Computed values

Q: What does RPBE at r2SCAN's lattice give for a substitutional C impurity at the O site adjacent to a substitutional La impurity at the Hf site in monoclinic HfO$_2$ [#14] (charge 0, at a 4-fold site of O, C1 symmetry, local vibrational mode: the highest of 2, mainly a stretch of O-C) (remark: its lab check passed, but had no case like this)?
A: The harmonic wavenumber is 1005 cm-1.

Q: What does LAK on r2SCAN geometries give for an O atom (bonded to 2 In and 1 Ga; 2.77 Å from the defect) at an O vacancy (charge 0; the missing O was bonded to 1 In, 1 Ga and 2 Zn; nearest metals Ga at 1.3 Å, Zn at 1.8 Å, Zn at 1.9 Å, In at 2.4 Å and In at 3.3 Å) in amorphous In-Ga-Zn-O (In:Ga:Zn = 2:3:1) (remark: such values missed their lab check; a learned potential made the glass)?
A: The quadrupole coupling C_Q of ¹⁷O is 5.08 MHz.

Task: estimate the r2SCAN molecular dynamics result for one impact of a neutral 5 eV H atom on rearranged form of bare β-Si3N4(0001) (incident along the normal, on a line that passes 1.78 Å from N 0.8 Å below the top and 0.46 Å from Si 1.9 Å below the top, slab at 0 K, depths below the host's highest atom, negative above it) (remark: one trajectory, not a mean).
Answer: gain in potential energy (at 12.6 fs) 0.62 eV, gain in potential energy (at 14.8 fs) 0.25 eV, gain in potential energy (at 16.9 fs) 0.17 eV, gain in potential energy (at 19 fs) 0.22 eV, gain in potential energy (at 23.3 fs) 0.21 eV and gain in potential energy (at 25.4 fs) 0.19 eV

Q: What does HISS give for a missing In atom adjacent to an interstitial H atom in Ga1 In1 O4 Zn1 [#10] (ordered-cation cell, In site, coordination number 6 (O), d$_{avg}$ = 2.19 Å, M = 2 μB (q = +2), M = 1 μB (q = +1)) (remark: the same atoms are lower as another defect; one vibration describes it poorly; such values missed their lab check)?
A: The effective phonon energy (charge +2, along the +2/+1 configuration coordinate) is 16 meV, the Huang Rhys factor (charge +1, from the geometry of charge +2) is 78, the effective phonon energy (charge +1, along the +2/+1 configuration coordinate) is 26 meV and the emission width at 0 K (electron capture at charge +2) is 0.36 eV.

Task: estimate the r2SCAN+rVV10 result for the band of the Si-O stretch of OH bonded to Si (mixed with the motion of the slab's own bonds; the 2nd highest in wavenumber of 3 such; 2 modes per cell) at the reacting site after the step O-H* + HfCl4 → O-HfCl3* + HCl on amorphous SiO$_2$ surface with 4.1 OH groups per nm² (cell area 1.5 nm²) (remark: one small patch, and a learned potential made the glass; the product may have lower forms).
Answer: mean length of the stretching bonds 1.610 Å, Cartesian force constant between the bond's two atoms (along the bond) 29.7 eV/Å² and share of the named motion in the band 77 %

Q: What does r2SCAN meta-GGA give for a free-standing 0.63 nm thick (100) film of Al1 Cu3 [#59] (a shorter than b, 3 atomic layers, 300 K, current along [001]) (remark: not checked against measurements)?
A: The ballistic conductance per width (Fermi level shifted by -0.2 eV) is 8.03 G₀/nm, the ballistic conductance per width (Fermi level shifted by -0.1 eV) is 8.07 G₀/nm, the ballistic conductance per width (Fermi level shifted by +0.1 eV) is 7.72 G₀/nm and the ballistic conductance per width (Fermi level shifted by +0.2 eV) is 7.72 G₀/nm.

Task: estimate the rev-vdW-DF2 result for Ru(cyclo[CCHCHCHCHCH]) adsorbed on Ru/Si-terminated CsCl-type RuSi(110) precovered with 14.4 Si per nm² (surface cell area 0.97 nm²) (remark: this method missed its lab check on clean surfaces; the surface itself rearranges).
Answer: formation energy (against Ru(s), CH4(g) and H2(g)) 5.92 eV

Task: estimate the PBEsol on rescaled r2SCAN geometries result for an additional H atom in a-Ti$_{42}$C$_{17}$N$_{41}$ (single model, transition state limiting the easiest long-range path, neighbours N (1.30 Å), Ti (1.83 Å), Ti (2.10 Å), ZPE not included) (remark: not checked against measurements; for H in metallic glasses such barriers are mostly above the measured ones; a learned potential made the glass).
Answer: activation energy of permeation (per atom, from H2 gas) 0.86 eV and activation energy of diffusion 1.57 eV

Q: What does r2SCAN ΔSCF on r2SCAN+rVV10 geometries give for an N atom (in C6H18N3O3Ti; bonded to 2 C and Ti; one of 3 alike) of the adsorbed product of the step O-Ti(NMe2)3* + O3 → O-Ti(NMe2)2(NMeCH2-OOOH)* (earlier: Ti(NMe2)4 binds at O-H and loses NMe2 as HNMe2) on hydroxylated anatase TiO2(001), with 4.7 terminal OH per nm² (coverage 0.78 per nm²) (remark: its lab check passed, but had no case like this; the real surface's full reconstruction is left out; the product may have lower forms)?
A: The core-level N 1s binding energy (from the vacuum level of the adsorbate-free surface, calibrated to one measured line) is 403.31 eV.

Task: estimate the PBEsol on HSE06 geometries result for Au on Ga's site in zinc-blende GaAs [F-43m] (charge 0, spin 1, about C3v symmetry, nucleus: Ga with 4 As at 2.43 to 2.46 Å, 3.97 Å from the atom with the most spin, mean of 3 alike) (remark: the ground state is unsure; sensitive to the k-mesh; rough, as it's sensitive to the k-mesh; the isotropic part lacks core polarization).
Answer: isotropic ⁶⁹Ga hyperfine coupling a 12.2 MHz and axial ⁶⁹Ga hyperfine coupling b (A∥ = a + 2b) 2.11 MHz

Q: What does r2SCAN meta-GGA give for Te on Si's site at the perfect screw dislocation in Si [#227] (Burgers vector 1/2⟨110⟩, line along ⟨110⟩, core structure: glide set, reconstructed with a double period, one defect per 15.4 Å of line) (remark: this method missed its lab check)?
A: The binding energy to the dislocation (positive if they attract, Fermi level at mid-gap, charge +1 at the core and +2 in the bulk) is 0.91 eV, the binding energy to the dislocation (positive if they attract, charge +2) is 0.51 eV, the binding energy to the dislocation (positive if they attract, charge +1) is 0.94 eV and the binding energy to the dislocation (positive if they attract, charge 0) is 1.28 eV.

Task: estimate the optB88-vdW//rev-vdW-DF2 result for Mo(acac)3* → Mo(CH$_3$C(O)CC(CH$_3$)O)(acac)2* + H* on C$_2$H$_5$-modified Mo(110) (C$_2$H$_5$ coverage 3.4 nm⁻²) (1.75 nm² cell, acac: acetylacetonate) (remark: the same calculation in rev-vdW-DF2 missed its lab check on clean surfaces' barriers).
Answer: activation barrier from the adsorbed reactant 0.21 eV, energy of the transition state relative to the gas-phase reactant -3.73 eV and energy of the transition state less that on the clean surface, both relative to the gas 2.13 eV

Task: estimate the RPBE on rescaled r2SCAN geometries result for an additional N atom in a-Ru$_{70}$Ta$_{30}$ (averaged over structural models, ZPE neglected) (remark: not checked against measurements; for H in metallic glasses such barriers are mostly above the measured ones; a learned potential made the glass).
Answer: activation energy of permeation (per atom, from N2 gas) 0.96 eV

Task: estimate the CCSD(T)//ωB97X-D3(BJ) result for gaseous Mg(NH2)(NHtBu) (name: amido(tert-butylamido)magnesium) (remark: not checked against measurements).
Answer: vertical ionization energy 7.86 eV, adiabatic ionization energy 7.59 eV, adiabatic electron affinity 0.29 eV and anion vertical detachment energy 0.86 eV

Task: estimate the HSE06 hybrid DFT result for La on Zr's site next to interstitial H in monoclinic ZrO2 [P21/c] (charge +1, spin 1/2, about C1 symmetry, nucleus: O with 3 Zr at 2.15 to 2.25 Å and 1 La at 2.41 Å, 4.48 Å from the atom with the most spin) (remark: a lower, rearranged state exists).
Answer: isotropic ¹⁷O hyperfine coupling a -3.12 MHz, axial ¹⁷O hyperfine coupling b (A∥ = a + 2b) -1.98 MHz, quadrupole coupling eQVzz/h of ¹⁷O 0.91 MHz, field-gradient asymmetry η 0.44, net spin on the atom (in its Voronoi cell) 0.011 electrons and net p spin on the atom (in its PAW sphere) 0.010 electrons

Task: estimate the ωB97M-V/SMD//B3LYP-D4 result for acid hydrolysis of the Si-O bond of Si(C$_6$H$_5$)(OH)$_2$-OSiH$_3$ by H$_3$O⁺ in water (cluster model of a low-k film or silane monolayer) (associative attack at 1 molar etchant, with 3 more water molecules included explicitly) (remark: this method missed its lab check; probably too high, as the hydronium must stay beside the bond).
Answer: gas-phase electronic part of the Gibbs energy barrier at 25 °C -41.0 kJ/mol, continuum solvation part of the Gibbs energy barrier at 25 °C 54.8 kJ/mol, zero-point part of the Gibbs energy barrier at 25 °C 5.7 kJ/mol, thermal enthalpy part of the Gibbs energy barrier at 25 °C -4.1 kJ/mol and entropic (-TΔS) part of the Gibbs energy barrier at 25 °C 64.3 kJ/mol

Task: estimate the B3LYP-D4/C-PCM result for the cleavage by aqueous H$_3$PO$_4$ of the Mo–N bond in a MoO$_2$(OH)-NHMoO$_2$OH cluster modeling the oxidized surface of molybdenum nitride (with 3 extra explicit water molecules and 1 M etchant, route where the new group first attaches to the metal) (remark: this method missed its lab check; rough, as its top isn't a saddle; the metal has fewer neighbors than in many solids, so may react far more easily than its film; the metal may hold too few waters; ωB97M-V's barriers on metals are below measured ones; forms with a further bridge, which can be much lower, were left out).
Answer: Gibbs energy rise at 25 °C (between the two points that set ωB97M-V's barrier) 14.0 kJ/mol

Task: estimate the LAK on r2SCAN geometries result for an In atom (bonded to 5 O at 1.97 to 2.37 Å) in amorphous In-Ga-Zn-O (In:Ga:Zn = 10:1:1) (pristine, quenched model 5) (remark: such values missed their lab check, which had only other elements; a learned potential made the glass).
Answer: quadrupole coupling C_Q of ¹¹⁵In -371 MHz

Q: What does r2SCAN ΔSCF on r2SCAN+rVV10 geometries give for a Cl atom (bonded to Zr; accepting an H bond from O; one of 4 alike) of intact adsorbed ZrCl4 on AlN(0001) with three OH and one H$_2$O per four outermost Al atoms, one on each (at a coverage of 1.00/nm²) (remark: its lab check passed, but had no case like this; the slab has an unscreened polarization field; the surface is metastable, as it has a lower form; partly dissociated, with a bond stretched by over 18%; the slab's own field lowers the top's lines by roughly 0.55 eV against the substrate's; a bond of the surface opens)?
A: The core-level Cl 2p3/2 binding energy (from the vacuum level of the adsorbate-free surface, calibrated to one measured line) is 202.72 eV.

Q: What does PBEsol on rescaled r2SCAN geometries give for diffusion of interstitial Br in Rh1 Si1 [#62] (in its equilibrium configuration Br kicks out a host Si atom and occupies its site) (remark: not checked against measurements; the lowest interstitial has a host atom off its site, which may take a high barrier to reach; the small cell strains the interstitial, raising its energy; the small cell strains the saddle, raising its energy; a lower path may have been missed)?
A: The migration barrier for diffusion along [010] (without zero-point energy) is 1.84 eV and the migration barrier for diffusion along [010] (with zero-point energy from r2SCAN) is 1.83 eV.

Task: estimate the r2SCAN+rVV10 on r2SCAN geometries result for interstitial Zn in amorphous SiOCN containing 11% H (E$_F$ = (E$_{VBM}$ + E$_{CBM}$)/2) (remark: not checked against measurements; the glass is a bond-switching model; no lower charge was tried).
Answer: most stable charge state 0.00 e

Task: estimate the harmonic transition-state theory on r2SCAN+rVV10//rev-vdW-DF2 result for the reaction Co(acac)3* + H* → Co(acac)2* + Hacac* on Co/Si-terminated CoSi2(110) (Hacac: acetylacetone (enol), acac: acetylacetonate) (remark: the same calculation in rev-vdW-DF2 missed its lab check on barriers; only an estimate, as no saddle converged).
Answer: log10 of the forward rate constant in s⁻¹ (200 °C, per site at unit coverages) 3.3, log10 of the forward rate constant in s⁻¹ (300 °C, per site at unit coverages) 5.1, log10 of the forward rate constant in s⁻¹ (400 °C, per site at unit coverages) 6.4 and log10 of the backward rate constant in s⁻¹ (300 °C, per site at unit coverages) -6.9

Task: estimate the r2SCAN meta-GGA result for H interstitial near the interface of SiO$_2$ on the (0001) and (000-1) faces of 4H-SiC, model 3 (4H-SiC (0001) Si-face/SiO$_2$, interface 1, 4.9 Å into the 4H-SiC, charge +1 bonded to 1 C and 1 Si, charge -1 bonded to 3 Si) (remark: one site in one model; the same calculation in HSE06 missed its lab check).
Answer: transition level above valence band of 4H-SiC (+1/-1) 1.43 eV

Task: estimate the LC-ωPBE-D3(BJ)/SMD//B3LYP-D4 result for the joint attack of HF and H$_3$O⁺ in water cleaving the Si-O bond in Si(OH)$_3$-OSi(CH$_3$)$_3$, a cluster representing a silylated oxide or low-k film (explicit solvation by 3 extra waters, 1 molar etchant in preassociated form, associative channel) (remark: this method missed its lab check).
Answer: Gibbs energy of the third intermediate relative to the separated reactants (adduct, 25 °C) 35.6 kJ/mol, Gibbs energy of the fourth transition state relative to the separated reactants (Si-O breaks, 25 °C) 42.8 kJ/mol and Gibbs energy of the product complex relative to the separated reactants (25 °C) 20.8 kJ/mol

Q: What does harmonic transition-state theory on RPBE//rev-vdW-DF2 give for the reaction Al(CH$_3$)$_2$ClI* → Al(CH$_3$)$_2$Cl* + I* on Al-terminated D023-ZrAl$_3$(110) (remark: the saddle is mainly another motion than the bond's breaking)?
A: The log10 of the forward rate constant in s⁻¹ (200 °C) is 6.9, the log10 of the forward rate constant in s⁻¹ (300 °C) is 7.9, the log10 of the forward rate constant in s⁻¹ (400 °C) is 8.7 and the log10 of the backward rate constant in s⁻¹ (300 °C, per site at unit coverages) is 5.3.

Q: What does GGA-PBEsol give for the band of the symmetric Ir-Al stretch of Al bonded to two C and three Ir (one mode per cell) at the reacting site before the step Cl* + AlMe2* → AlMe2Cl (earlier: AlMe2Cl monomer dissociates at its bond to Cl) on bare iridium (111) substrate (cell area 1.0 nm²) (remark: such values missed their lab check in r2SCAN+rVV10)?
A: The harmonic wavenumber is 301 cm-1.

Q: What does r2SCAN with HSE06 band edges give for a substitutional Ta impurity at the Zn site in Mg1 Se8 Zn7 [#216] (ordered alloy, Wyckoff position 4b, coordinated by 4 Se at an average distance of 2.47 Å) (remark: such peaks were too low in GaN)?
A: The emission peak if radiative (electron capture at charge +2) is 1.31 eV.

Q: What does RPBE//rev-vdW-DF2 give for Al(C2H5)2(hfac) adsorbed on Al/Cu-terminated η2-CuAl(001) (axes b < c < a) (hfac: hexafluoroacetylacetonate) (remark: the same calculation in rev-vdW-DF2 missed its lab check)?
A: The adsorption energy (negative if bound) is -0.69 eV and the formation energy (against Al(s), CH4(g), H2O(g), HF(g) and H2(g)) is 12.29 eV.

Q: What does transition-state theory on PBEsol give for an isolated Ni adatom at the B-type step (triangular microfacet) on Ru(0001) (remark: the same calculation in r2SCAN+rVV10 missed its lab check on barriers)?
A: The rate per path of hopping along the step's foot (25 °C) is 2400 s⁻¹, the rate per path of hopping along the step's foot (100 °C) is 140000 s⁻¹, the rate per path of hopping along the step's foot (250 °C) is 1.5e+07 s⁻¹ and the rate per path of hopping along the step's foot (400 °C) is 1.9e+08 s⁻¹.

Task: estimate the LAK on r2SCAN geometries result for an O atom (bonded to 3 Ga; 2.76 Å from the defect) at an O vacancy holding one H (charge +1; as H on metal; the missing O was bonded to 3 Ga; nearest metals Ga at 1.7 Å, Ga at 2.1 Å, Ga at 2.3 Å, Ga at 3.3 Å and Ga at 3.3 Å) in glassy Ga$_2$O$_3$ (remark: such values missed their lab check; a learned potential made the glass).
Answer: quadrupole coupling C_Q of ¹⁷O 5.00 MHz

Q: What does r2SCAN with semicore states give for an In atom (bonded to 5 O at 2.08 to 2.24 Å) in amorphous In-Ga oxide (In:Ga = 2:1) (defect-free, quenched sample 3) (remark: such values missed their lab check, which had only other elements; a learned potential made the glass)?
A: The quadrupole coupling C_Q of ¹¹⁵In is 164 MHz.

Task: estimate the B3LYP-D4/C-PCM result for the second intermediate in the aqueous cleavage of the Si-Si bond of SiH3-SiH3 (a cluster model of silicon) by F⁻ (6 further explicit waters, etchant at 1 mol/L, associative path; at this point: with the bond broken and a new group on the center).
Answer: Si-Si distance (bond to the leaving group) 3.540 Å, Si-F distance (new bond) 1.660 Å and angle between the new bond and the bond to the leaving group 164 degrees